Simulation summary

CsRb₃H₄Po₄ (No. 44); r2SCAN+SOC; near-Fermi-level density of states (DOS, window half-width ≈ 0.4 eV) 0.289 states/eV per atom